Computed values

r²SCAN gives Ca4Ni4Ga (space group C2/m) an E_f of -0.22 eV per atom. r²SCAN+rVV10 gives orthorhombic Nb3SiTe6 (space group No. 62) a net magnetization of 0.04 Bohr magnetons per atom.